DFT results

formula  space group  theory  result  experiment
Be2 Ge1 Ir2  P-3m1, no. 164  a learned potential, which relaxed it where DFT didn't  volume, as a learned potential alone relaxes it 13.51 Å³ per atom; formation energy, as a learned potential alone relaxes it -0.093 eV per atom; energy above rivals, as a learned potential alone relaxes it 406 meV per atom  -
Be(OH)2  P212121  r2SCAN+rVV10  formation energy -1.85 eV per atom  formation enthalpy -904 kJ/mol (298 K)